DFT results

RPBE predicts that diffusion of the interstitial H along the Σ3 (111)[1-10] symmetric tilt grain boundary in CsCl-type RhAl (remark: not checked against measurements) has a segregation energy from the same defect in bulk RhAl (negative if bound) of -0.84 eV.